First-principles data

Compound & Space group & expt. & Method & ρ [g/cm³] & Formation energy ΔE$_{cp}$ relative to the most competing phases [meV/atom] & Atomisation energy per atom [eV per atom] \\
\hline
Ba$_{3}$SiS$_{5}$ & I4/mcm & Ba3SiS5 (Pnma): density = 4.04 g/cm³ (X-ray diffraction) & GGA-PBE & 4.05 & 23 & 4.57 \\
LiPF$_{6}$ (lithium hexafluorophosphate) & R$\bar{3}$ & density = 2.84 g/cm³ & r²SCAN & 2.95 & -73 & 4.24 \\
BeSi(PO4)2 & C2 & - & r²SCAN & 2.55 & -4 & 5.80 \\
LiBiS$_{2}$ & P2/m & - & GGA-PBE & 4.88 & 23 & 3.29 \\